Computed values

1. the aqueous cleavage of the Si-Si bond of Si(SiH3)2(OH)-SiH3 (a cluster model of silicon) by HF, 4 further explicit waters, etchant at 1 mol/L, an alternative to the lowest path found, associative path: PBE0-D3(BJ)/SMD//B3LYP-D4 (remark: this method missed its lab check) Gibbs energy barrier at 25 °C (largest rise from the reactants or any minimum reached first) 96.2 kJ/mol
2. bond-cleaving attack of HF, accompanied by HCl, on the Si–N bond of the Si3N4 cluster model SiF$_3$-NHSiH$_3$ in water, 3 additional explicit water molecules, 1 M preassociated etchant, associative pathway: ωB97M-V/C-PCM//B3LYP-D4 (remark: this method missed its lab check; ωB97M-V's Si-N barriers are far below those from measured etch rates) Gibbs energy barrier at 25 °C (largest rise from the reactants or any minimum reached first) 66.7 kJ/mol, log10 of the Eyring rate per bond in s⁻¹ (25 °C, 1 mol/L of preassociated etchant) 1.1
3. aqueous cleavage of the Si-Si bond of SiH2-SiH2 in the ring SiH2(SiH2)4 (a cluster model of amorphous silicon) by F⁻, 3 additional explicit water molecules, 1 M etchant, associative mechanism: DLPNO-CCSD(T)/CBS//B3LYP-D4 plus ωB97M-V/SMD solvation (remark: this method missed its lab check) Gibbs energy barrier at 25 °C (largest rise from the reactants or any minimum reached first) 95.4 kJ/mol, log10 of the Eyring rate per bond in s⁻¹ (25 °C, 1 mol/L of etchant) -3.9
4. aqueous cleavage of the Si-H bond of Si(AsH2)(SiH3)(OH)-H (a cluster model of silicon with arsenic) by F⁻, 3 additional explicit water molecules, 1 M etchant, associative mechanism: LC-ωPBE-D3(BJ)/SMD//B3LYP-D4 (remark: this method missed its lab check) Gibbs energy barrier at 25 °C (largest rise from the reactants or any minimum reached first) 96.1 kJ/mol, log10 of the Eyring rate per bond in s⁻¹ (25 °C, 1 mol/L of etchant) -4.0
5. aqueous Si-N bond rupture in the Si(OSiH$_3$)(NH$_2$)$_2$-NHSiH$_3$ cluster model of Si oxynitride with OH⁻ as the etching species, 3 additional explicit water molecules, 1 M etchant, associative pathway, not the lowest path found: ωB97M-V/SMD//B3LYP-D4 (remark: this method missed its lab check; ωB97M-V's Si-N barriers are far below those from measured etch rates) Gibbs energy barrier at 25 °C (largest rise from the reactants or any minimum reached first) 58.0 kJ/mol
6. Si–Si oxidation in Si(OH)$_3$–SiH$_3$ (Si cluster model) by CH3COOOH(aq), 3 extra explicit H2O, [etchant] = 1 M, multistep oxidation pathway: ωB97M-V/C-PCM//B3LYP-D4 (remark: this method missed its lab check) Gibbs energy barrier at 25 °C (largest rise from the reactants or any minimum reached first) 87.0 kJ/mol, log10 of the Eyring rate per bond in s⁻¹ (25 °C, 1 mol/L of etchant) -2.4
7. Si–O bond cleavage in Si(OSiH$_3$)$_2$(OH)-OSiH$_3$ (SiO$_2$ cluster model) by HF with H$_3$PO$_4$ in aqueous solution, 3 additional explicit water molecules, 1 M preassociated etchant, associative pathway: r2SCAN-D4/SMD//B3LYP-D4 (remark: this method missed its lab check) Gibbs energy barrier at 25 °C (largest rise from the reactants or any minimum reached first) 53.9 kJ/mol, log10 of the Eyring rate per bond in s⁻¹ (25 °C, 1 mol/L of preassociated etchant) 3.3
8. Zn-O bond cleavage in Zn(OH)(H$_2$O)$_2$-OSn(OH)$_3$ (a cluster model for In, Ga, Zn or Sn oxides such as IGZO or ITO) by aqueous HF, 3 added explicit waters, c(etchant) = 1 mol/L, via initial addition of the new group to the metal: LC-ωPBE-D3(BJ)/SMD//B3LYP-D4 (remark: this method missed its lab check; the metal has fewer neighbors than in many solids, so may react far more easily than its film; the metal may hold too few waters; ωB97M-V's barriers on metals are below measured ones; forms with a further bridge, which can be much lower, were left out) Gibbs energy barrier at 25 °C (largest rise from the reactants or any minimum reached first) 44.4 kJ/mol, log10 of the Eyring rate per bond in s⁻¹ (25 °C, 1 mol/L of etchant) 5.0
9. HF$_2$⁻ attack on cluster-modeled low-k organosilicate (Si(CH$_3$)$_3$-OSiH$_3$) in water with Si-O bond rupture, 3 additional explicit water molecules, 1 M etchant, associative mechanism: PBE0-D3(BJ)/SMD//B3LYP-D4 (remark: this method missed its lab check) Gibbs energy barrier at 25 °C (largest rise from the reactants or any minimum reached first) 93.8 kJ/mol, log10 of the Eyring rate per bond in s⁻¹ (25 °C, 1 mol/L of etchant) -3.6
10. hydrolytic cleavage of the germanium–tin bond of the GeSn model compound GeH$_3$-SnH$_3$ by H2O in an aqueous medium, direct pathway with no adduct intermediate, in pure water, 3 extra water molecules treated explicitly: ωB97M-V/SMD//B3LYP-D4 (remark: this method missed its lab check) Gibbs energy barrier at 25 °C (largest rise from the reactants or any minimum reached first) 140.6 kJ/mol, log10 of the Eyring rate per bond in s⁻¹ (25 °C, in pure water) -11.8
11. aqueous cleavage of the Ge-H bond of GeH(GeH3)2-H (a cluster model of germanium) by water (helped by ethylenediamine), 3 additional explicit water molecules, 1 M etchant, direct pathway without an adduct, not the lowest path found: r2SCAN-D4/SMD//B3LYP-D4 (remark: this method missed its lab check; ωB97M-V's barriers for Ge and SiGe are far above those from measured etch rates) Gibbs energy barrier at 25 °C (largest rise from the reactants or any minimum reached first) 140.7 kJ/mol
12. aqueous cleavage of the Si-Si bond of SiH(OH)-SiH2 in the ring SiH(OH)(SiH2)3 (a cluster model of amorphous silicon) by HF2⁻, 3 additional explicit water molecules, 1 M etchant, associative mechanism: ωB97M-V/SMD//B3LYP-D4 (remark: this method missed its lab check) Gibbs energy barrier at 25 °C (largest rise from the reactants or any minimum reached first) 43.3 kJ/mol, log10 of the Eyring rate per bond in s⁻¹ (25 °C, 1 mol/L of etchant) 5.2, log10 of the second-order Eyring rate constant per bond in L mol⁻¹ s⁻¹ (25 °C, dilute limit) 5.2
13. HF-assisted hydrolysis of the Si–O bond in the SiO$_2$ cluster model SiF$_3$-OSiH$_3$ in aqueous solution, 3 additional explicit water molecules, 1 M etchant, associative mechanism: DLPNO-CCSD(T)/CBS//B3LYP-D4 plus ωB97M-V/SMD solvation (remark: this method missed its lab check) Gibbs energy barrier at 25 °C (largest rise from the reactants or any minimum reached first, even off the path) 56.1 kJ/mol, log10 of the Eyring rate per bond in s⁻¹ (25 °C, 1 mol/L of etchant) 3.0
14. the aqueous cleavage of the Zn-O bond of Zn(OH)(H2O)2-OZn(OH)(H2O)2 (a cluster model of an oxide of In, Ga, Zn or Sn, such as IGZO or ITO) by H2SO4, 3 further explicit waters, etchant at 1 mol/L, its parts already together, a path on which the metal first binds the new group: LC-ωPBE-D3(BJ)/SMD//B3LYP-D4 (remark: this method missed its lab check; the metal has fewer neighbors than in many solids, so may react far more easily than its film; the metal may hold too few waters; ωB97M-V's barriers on metals are below measured ones; forms with a further bridge, which can be much lower, were left out) Gibbs energy barrier at 25 °C (largest rise from the reactants or any minimum reached first) 35.2 kJ/mol, log10 of the Eyring rate per bond in s⁻¹ (25 °C, 1 mol/L of preassociated etchant) 6.6
15. aqueous Si–Ge scission in a Si(GeH$_3$)(OH)$_2$-GeH$_3$ cluster used to model SiGe (H2O as the attacking species, ethylenediamine as the promoter), 3 additional explicit water molecules, 1 M etchant, associative mechanism: r2SCAN-D4/SMD//B3LYP-D4 (remark: this method missed its lab check; ωB97M-V's barriers for Ge and SiGe are far above those from measured etch rates) Gibbs energy barrier at 25 °C (largest rise from the reactants or any minimum reached first) 39.0 kJ/mol, log10 of the Eyring rate per bond in s⁻¹ (25 °C, 1 mol/L of etchant) 6.0
16. NH$_3$-assisted H$_2$O$_2$ oxidation of the Si-Si bond of the Si model cluster Si(SiH$_3$)F$_2$-SiH$_3$ in aqueous solution, 3 additional explicit water molecules, 1 M preassociated etchant, stepwise oxidation: LC-ωPBE-D3(BJ)/SMD//B3LYP-D4 (remark: this method missed its lab check) Gibbs energy barrier at 25 °C (largest rise from the reactants or any minimum reached first) 50.0 kJ/mol, log10 of the Eyring rate per bond in s⁻¹ (25 °C, 1 mol/L of preassociated etchant) 4.0
17. the aqueous cleavage of the Si-O bond of SiF-O at a corner of the cage Si4O6, whose other corners bear H (a cluster model of SiO2) by HF, 3 further explicit waters, etchant at 1 mol/L, an alternative to the lowest path found, associative path: PBE0-D3(BJ)/SMD//B3LYP-D4 (remark: this method missed its lab check; rough, as a constrained structure stands in for a saddle) Gibbs energy barrier at 25 °C (largest rise from the reactants or any minimum reached first) 44.9 kJ/mol
18. aqueous cleavage of the Hf-O bond of Hf(OH)3-OZr(OH)3 (a cluster model of doped or mixed HfO2) by acid hydrolysis with H3O⁺, explicit solvation by 3 extra waters, 1 molar etchant, hydrolytic mechanism: LC-ωPBE-D3(BJ)/SMD//B3LYP-D4 (remark: this method missed its lab check; the metal has fewer neighbors than in many solids, so may react far more easily than its film; the metal may hold too few waters; ωB97M-V's barriers on metals are below measured ones; forms with a further bridge, which can be much lower, were left out) Gibbs energy barrier at 25 °C (largest rise from the reactants or any minimum reached first) 60.2 kJ/mol, log10 of the Eyring rate per bond in s⁻¹ (25 °C, 1 mol/L of etchant) 2.2
19. the aqueous cleavage of the Si-O bond of Si(CH3)(OH)2-OSiH3 (a cluster model of a low-k organosilicate) by water (helped by H2PO4⁻), 3 further explicit waters, etchant at 1 mol/L, associative path: ωB97M-V/SMD//B3LYP-D4 (remark: this method missed its lab check) Gibbs energy barrier at 25 °C (largest rise from the reactants or any minimum reached first) 81.7 kJ/mol, log10 of the Eyring rate per bond in s⁻¹ (25 °C, 1 mol/L of etchant) -1.5, log10 of the second-order Eyring rate constant per bond in L mol⁻¹ s⁻¹ (25 °C, dilute limit) -1.5
20. Si-O bond breaking by HCl(aq) in SiO$_2$ modeled as a Si(OSiH$_3$)$_2$F-OSiH$_3$ cluster, 3 further explicit waters, etchant at 1 mol/L, its parts already together, a second alternative to the lowest path found, associative path: ωB97M-V/SMD//B3LYP-D4 (remark: this method missed its lab check) Gibbs energy barrier at 25 °C (largest rise from the reactants or any minimum reached first) 92.5 kJ/mol
21. Si-O bond breaking by H$_2$SO$_4$(aq) in SiO$_2$ modeled as a SiF$_3$-OSi(OH)$_3$ cluster, 3 additional explicit water molecules, 1 M preassociated etchant, associative pathway: ωB97M-V/SMD//B3LYP-D4 (remark: this method missed its lab check) Gibbs energy barrier at 25 °C (largest rise from the reactants or any minimum reached first) 58.3 kJ/mol, log10 of the Eyring rate per bond in s⁻¹ (25 °C, 1 mol/L of preassociated etchant) 2.6
22. HF$_2$⁻ attack on a Si(OH)F$_2$-OSiH$_3$ cluster representing SiO$_2$ with Si–O bond rupture in aqueous medium, 4 additional explicit water molecules, 1 M etchant, associative mechanism: PBE0-D3(BJ)/SMD//B3LYP-D4 (remark: this method missed its lab check) Gibbs energy barrier at 25 °C (largest rise from the reactants or any minimum reached first, even off the path) 34.1 kJ/mol, log10 of the Eyring rate per bond in s⁻¹ (25 °C, 1 mol/L of etchant) 6.8
23. aqueous cleavage of the Si-O bond of Si((CH2)3NH2)(OH)2-OSiH3 (a cluster model of a low-k film or a silane's monolayer) by HF2⁻, 3 additional explicit water molecules, 1 M etchant, associative mechanism: LC-ωPBE-D3(BJ)/SMD//B3LYP-D4 (remark: this method missed its lab check) Gibbs energy barrier at 25 °C (largest rise from the reactants or any minimum reached first) 55.0 kJ/mol, log10 of the Eyring rate per bond in s⁻¹ (25 °C, 1 mol/L of etchant) 3.2
24. Si-N bond breaking by H2O (aqueous, Si3N4 cluster model SiF$_3$-N(SiH$_3$)$_2$), microsolvated by 3 additional waters, in pure water, associative channel: DLPNO-CCSD(T)/CBS//B3LYP-D4 plus ωB97M-V/SMD solvation (remark: this method missed its lab check; ωB97M-V's Si-N barriers are far below those from measured etch rates) Gibbs energy barrier at 25 °C (largest rise from the reactants or any minimum reached first) 45.9 kJ/mol, log10 of the Eyring rate per bond in s⁻¹ (25 °C, in pure water) 4.7
25. SiF$_3$-SnH$_3$ + CH3C(O)OOH reaction in water (Si-Sn bond oxidation, cluster model of SiGeSn), 3 extra explicit H2O, [etchant] = 1 M, multistep oxidation pathway: PBE0-D3(BJ)/SMD//B3LYP-D4 (remark: this method missed its lab check) Gibbs energy barrier at 25 °C (largest rise from the reactants or any minimum reached first) 34.3 kJ/mol, log10 of the Eyring rate per bond in s⁻¹ (25 °C, 1 mol/L of etchant) 6.8
26. aqueous cleavage of the Si-O bond of Si(OH)2-O in the ring Si(OH)2O(Si(OH)2O) (a cluster model of strained SiO2) by acid hydrolysis with H3O⁺, 3 additional explicit water molecules, 1 M etchant, associative mechanism: r2SCAN-D4/SMD//B3LYP-D4 (remark: this method missed its lab check; the vibrations don't confirm a saddle; probably too high, as the hydronium must stay beside the bond) Gibbs energy barrier at 25 °C (largest rise from the reactants or any minimum reached first) 42.6 kJ/mol, log10 of the Eyring rate per bond in s⁻¹ (25 °C, 1 mol/L of etchant) 5.3
27. the aqueous cleavage of the Si-O bond of Si(OH)3-OSi(OH)3 (a cluster model of SiO2) by H2O2 (keeping its O-O bond), 3 further explicit waters, etchant at 1 mol/L, associative path: ωB97M-V/SMD//B3LYP-D4 (remark: this method missed its lab check) Gibbs energy barrier at 25 °C (largest rise from the reactants or any minimum reached first) 75.2 kJ/mol, log10 of the Eyring rate per bond in s⁻¹ (25 °C, 1 mol/L of etchant) -0.4, log10 of the second-order Eyring rate constant per bond in L mol⁻¹ s⁻¹ (25 °C, dilute limit) -0.4
28. aqueous cleavage of the Si-O bond of SiF-O at a corner of the cage Si4O6, whose other corners bear H (a cluster model of SiO2) by F⁻, 3 additional explicit water molecules, 1 M etchant, associative mechanism: ωB97M-V/C-PCM//B3LYP-D4 (remark: this method missed its lab check; rough, as its top isn't a saddle) Gibbs energy barrier at 25 °C (largest rise from the reactants or any minimum reached first) 46.3 kJ/mol, log10 of the Eyring rate per bond in s⁻¹ (25 °C, 1 mol/L of etchant) 4.7
29. aqueous oxidation of the Si-H bond of Si(OSiH3)(SiH3)2-H (a cluster model of silicon's native oxide) by HO2⁻, 3 extra explicit H2O, [etchant] = 1 M, multistep oxidation pathway: PBE0-D3(BJ)/SMD//B3LYP-D4 (remark: this method missed its lab check) Gibbs energy barrier at 25 °C (largest rise from the reactants or any minimum reached first) 43.2 kJ/mol, log10 of the Eyring rate per bond in s⁻¹ (25 °C, 1 mol/L of etchant) 5.2
30. cleavage of the Ga–O bond in the Ga(OH)$_2$(H$_2$O)–OIn(OH)$_2$(H$_2$O) cluster (a model of In, Ga, Zn or Sn oxide, e.g. IGZO or ITO) by aqueous HF, 3 added explicit waters, c(etchant) = 1 mol/L, via initial addition of the new group to the metal: ωB97M-V/SMD//B3LYP-D4 (remark: this method missed its lab check; the metal has fewer neighbors than in many solids, so may react far more easily than its film; the metal may hold too few waters; ωB97M-V's barriers on metals are below measured ones; forms with a further bridge, which can be much lower, were left out) Gibbs energy barrier at 25 °C (largest rise from the reactants or any minimum reached first) 27.1 kJ/mol, log10 of the Eyring rate per bond in s⁻¹ (25 °C, 1 mol/L of etchant) 8.0
31. the aqueous cleavage of the Ga-As bond of Ga(OH)2(H2O)-AsH2 (a cluster model of GaAs) by HCl, 3 further explicit waters, etchant at 1 mol/L, its parts already together, direct path with no adduct: LC-ωPBE-D3(BJ)/SMD//B3LYP-D4 (remark: this method missed its lab check; a lower path may exist; the metal has fewer neighbors than in many solids, so may react far more easily than its film; the metal may hold too few waters; ωB97M-V's barriers on metals are below measured ones) Gibbs energy barrier at 25 °C (largest rise from the reactants or any minimum reached first, even off the path) 80.3 kJ/mol, log10 of the Eyring rate per bond in s⁻¹ (25 °C, 1 mol/L of preassociated etchant) -1.3
32. aqueous-phase Si–C bond cleavage by H2O in a Si(OH)$_3$-CH$_3$ cluster model of low-k organosilicate glass, microsolvated by 3 additional waters, in pure water, associative channel: r2SCAN-D4/SMD//B3LYP-D4 (remark: this method missed its lab check) Gibbs energy barrier at 25 °C (largest rise from the reactants or any minimum reached first) 185.5 kJ/mol, log10 of the Eyring rate per bond in s⁻¹ (25 °C, in pure water) -19.7